* Ba2Hf3O8 in C2/m: MACE-MPA-0 (machine-learned potential) bulk elastic modulus 102 GPa
* YAuO in P4/nmm, Ta substituting for Y, 1 in 8: WC calculated occupied-unoccupied gap 0.000 eV
* PdNiAu2Sn6(010) surface in P2_1/c, 12.8 Å thick: r²SCAN surface energy per unit area 0.6 J/m2
* YbAu3(100) surface in Pmmn, 4.9 Å thick: HSE (remark: doubtful: it includes the strain energy of another functional's geometry) surface energy per unit area 0.6 J/m2
* MoWSi3C5 in Cm: OFR2 (remark: doubtful: it includes the strain energy of another functional's geometry) formation energy 0.3 eV/atom
* Fr4Na3LiTe4 in I-42m: GGA-PBEsol formation energy -1.0 eV/atom
* WMoIr3Co3 in P-6m2: optB88-vdW mean density of states in a window of roughly ±0.4 eV centred on EF 0.789 states/eV per atom, spin polarisation of the electronic states near the Fermi level 2.37 %, max. atomic spin moment ms 0.482 μ_B
* Zr2Ir3PtSi4 in P-4m2, neutral Zr self-interstitial, 30-atom supercell, elemental reference states: SCAN+rVV10 (remark: doubtful: it includes the strain energy of another functional's geometry) defect formation energy 4.6 eV
* Mo2VSe2Te4 in P3m1: PBEsol+DMFT max. long-lived d moment (PM state) 0.733 μ_B, largest unscreened (instantaneous) d-shell local moment 1.914 μ_B
* Sc3Pd7(100) surface in C2/m, 21.1 Å thick: r2SCAN+SOC (remark: doubtful: it includes the strain energy of another functional's geometry) surface energy per unit area 1.5 J/m2
* PdTeI2 in P2_1/m, ultrathin sheet, 2L: r2SCAN+D3(BJ) E_vac − E_CBM 5.5 eV
* Mg2Co3Ga(10-10) surface in P6_3/mmc, 8.4 Å thick: r²SCAN (remark: doubtful: it includes the strain energy of another functional's geometry) surface energy per unit area 1.8 J/m2